Computed values

r²SCAN gives platinum zinc boride (Pt₈ZnB₂) in C2/m a permittivity at 633 nm (ε1) of -6.3 and a permittivity at 633 nm (ε2) of 20.
r2SCAN+rVV10 gives RbBiZn2Br8 in R-3 a volume of 31.6 Å³/atom.